Simulation summary

DFT (LDA) run on triclinic C8H6CrS4 [No. 2] (remark: doubtful: it includes the strain energy of another functional's geometry) finished: formation energy = 0.31 eV/atom
DFT-r2SCAN run on tetragonal Sn2WO6 [No. 136] finished: formation energy = -1.87 eV/atom
PET-OMat-S (machine-learned potential) run on UNiP2 [P4/nmm] finished: formation energy = -0.82 eV/atom
DFT-r2SCAN run on trigonal Ga2PdAu2La [No. 164] finished: formation energy = -0.72 eV/atom
OFR2 run on cubic Zr4N [No. 221] finished: formation energy = -0.82 eV/atom
DFT (LDA) run on Hf2SiGeO8 [I-4m2] (remark: doubtful: it includes the strain energy of another functional's geometry) finished: formation energy = -3.29 eV/atom
rSCAN run on tetragonal AlPt2Mg [No. 123] (remark: doubtful: it includes the strain energy of another functional's geometry) finished: formation energy = -1.00 eV/atom
DFT-HSE06 run on tetragonal Cu2Ba2AsSbF2 [No. 99] (remark: doubtful: it includes the strain energy of another functional's geometry) finished: formation energy = -1.84 eV/atom
DFT-HSE06 run on tetragonal CrCdSi4O10 [No. 130] finished: formation energy = -2.58 eV/atom
SevenNet-l3i5+D3(BJ) (machine-learned potential) run on InAl5SbAs5 [Pmm2] finished: formation energy = -0.33 eV/atom
DFT-PBEsol run on monoclinic Cu3SbTe4 [No. 12] finished: formation energy = 0.02 eV/atom
r2SCAN+D4 run on tetragonal La5BaTe8 [No. 82] finished: formation energy = -1.91 eV/atom
rVV10 run on GeMnSe4 [C2/m] finished: formation energy = -0.28 eV/atom
RPA@r2SCAN run on cubic MoWNb2 [No. 225] (remark: doubtful: it includes the strain energy of another functional's geometry) finished: formation energy = -0.08 eV/atom
DFT (LDA) run on trigonal Sn2AuCo [No. 164] (remark: doubtful: it includes the strain energy of another functional's geometry) finished: formation energy = -0.18 eV/atom
WC run on hexagonal GaAlZr6P [No. 174] (remark: doubtful: it includes the strain energy of another functional's geometry) finished: formation energy = -0.69 eV/atom